Pb4SnSe2Te3 [C2/m], (010)-oriented surface, 4.4 Å film by HISS (remark: doubtful: it includes the strain energy of another functional's geometry) => γ_surf 0.17 J/m2
scandium hafnium phosphide (ScHfP2) [R-3m], (11-20)-oriented surface, 12.9 Å film by r2SCAN meta-GGA => work function 3.85 eV
anti-CdCl2-type Cs2O [R-3m], (11-20)-oriented surface, 6.2 Å film by PBE0@PBE => electron affinity χ 1.05 eV [expt.: Cs2O (R-3m): electron affinity 0.6 eV (approximate)]
intermetallic ZrNi5Pt3 [Imm2] by N12 => DOS near EF (about ±0.4 eV) 1.264 states/eV per atom, spin polarisation of the electronic states near the Fermi level -23.01 %, largest on-site spin moment 0.374 μ_B
intermetallic LaPdCuZn [R3m], neutral V_Zn center, 32-atom cell, from the pure elements by r2SCAN meta-GGA => ΔEf 1.41 eV
CsClF2 [Pnnm] by r2SCAN meta-GGA (remark: doubtful: it relaxed to a cell whose proportions differ from the given one's by over 8%) => average electron effective mass 3.48 m_e
cadmium mercury zinc telluride (Cd2Hg4ZnTe7) [Cm], Bi_Te center (site 4 of 7), 1 in 21 by r2SCAN meta-GGA => lattice parameter a 7.963 Å, lattice constant b 4.600 Å, mean dopant–neighbour distance over the 4 closest atoms 2.779 Å, volume change per atom 0.228 %
Ga3Al5N7As [Cm], neutral V_N center (site 6 of 7), 32-atom cell, from the pure elements by HSE06 hybrid DFT (remark: doubtful: it includes the strain energy of another functional's geometry) => ΔEf 4.68 eV
titanium zinc nitride (Ti4ZnN2) [Cmcm], neutral V_Ti center (14-fold site), 42-atom cell by r2SCAN meta-GGA => DOS near EF (about ±0.4 eV) 0.494 states/eV per atom
potassium lutetium oxide (KLuO2) [P63/mmc] by r2SCAN meta-GGA => mean atomic volume 15.2 Å³ per atom
PtNi3Si4 [P21/m] by r2SCAN+rVV10 => DOS near EF (about ±0.4 eV) 0.267 states/eV per atom
SiGe7 [Amm2] by PBE0 (remark: doubtful: it includes the strain energy of another functional's geometry) => alloy formation energy referenced to the I4/mmm phases of silicon and germanium 8.230 meV atom⁻¹
ruthenium iridium silicide (Ru2IrSi3) [P4/mmm] by PET-OMAD-S (machine-learned potential) => Voigt–Reuss–Hill shear modulus 89.12 GPa, Young's modulus (Voigt–Reuss–Hill average) 239.7 GPa, elastic modulus C11 357.4 GPa, elastic modulus C12 222.1 GPa, elastic modulus C13 189.7 GPa, elastic modulus C33 398.6 GPa
Nb3W4Mo4 [C2/m] by r2SCAN meta-GGA => closest atom–atom distance 2.718 Å
intermetallic Cu2In [Cmcm], (001)-oriented surface, 6.4 Å film by r2SCAN+D4 => γ_surf 1.21 J/m2
Cs4BeAsP [R3m] by DFT-LDA => average electron effective mass 0.31 m_e
Ni11AsSi4 [Amm2], close pair by DFT-LDA => DOS near EF (about ±0.4 eV) 0.652 states/eV per atom
copper molybdenum oxide (CuMoO4) [Cmcm] by MGGAC => largest on-site spin moment 0.738 μ_B
MgHgZn2Se3S [Cm] by r2SCAN meta-GGA => bulk modulus K 58 GPa
chromium silver oxide (Cr3AgO8) [P-1] by HSE06 hybrid DFT => calculated maximum bandgap in the neighbourhood of the Fermi energy 2.057 eV, calculated gap between the highest occupied and lowest unoccupied levels 2.057 eV, largest on-site spin moment 2.511 μ_B
Ge5S2Se2Te [R3m] by HSE06 hybrid DFT => lattice parameter a 3.916 Å, c 52.28 Å
cadmium mercury zinc selenide (CdHgZn2Se4) [Pm], Cu_Hg center, 1 in 4 by DFT (PBEsol) (remark: doubtful) => net spin magnetic moment per cell 0.308 μ_B, largest on-site spin moment 0.069 μ_B
MgZnAgF5 [Cmc21] by DFT (PBEsol) => relative permittivity εr (electronic contribution, averaged over directions) 2.604, direction-averaged n(0) 1.614
lanthanum scandium indium oxide (La2ScInO6) [P21/c], (010)-oriented surface, 8.5 Å film by r2SCAN+D3(BJ)-ATM => γ_surf 1.43 J/m2